Calculated properties

r2SCAN run on Al2Pt (space group Cmc21) finished: reflectance at 589 nm = 52.27 %, refractive index at 589 nm = 2.455, extinction coefficient at 589 nm = 2.938, refractive index at 193 nm = 1.561, extinction coefficient at 193 nm = 2.120
BEEF-vdW run on Y2Zn17 (space group R-3m), under biaxial strain of +2.4% in the (0001) plane finished: reflectance at 589 nm = 72.19 %, refractive index at 589 nm = 3.180, refractive index at 193 nm = 0.275, extinction coefficient at 193 nm = 1.929
AM05 run on MgPd3Cu2 (space group P-3m1), under biaxial strain of +1.5% in the (10-10) plane finished: reflectance at 589 nm = 62.04 %, refractive index at 589 nm = 2.251, extinction coefficient at 589 nm = 3.627, refractive index at 193 nm = 1.089, extinction coefficient at 193 nm = 1.313
PBEsol run on Ga4NP3 (space group P3m1), uniaxially strained by +1% along [1-100] finished: reflectance at 589 nm = 31.14 %, refractive index at 589 nm = 3.509, extinction coefficient at 589 nm = 0.233, refractive index at 193 nm = 1.502, extinction coefficient at 193 nm = 2.794